Simulation summary

Crystal	Space group	System	Method	Remark	Distance from the Sb atom to its nearest neighbour, Si (charge +2) [Å]	Displacement of the Sb atom from the lattice site (charge +2) [Å]	Distance from the Sb atom to its nearest neighbour, Si (charge 0) [Å]	Displacement of the Sb atom from the lattice site (charge 0) [Å]
4H-SiC	P63mc	Sb on C's site, on the 2b site with 4 Si neighbours at a mean 1.88 Å	DD-RSH-CAM	this charge state isn't settled	2.33	0.03	2.31	0.03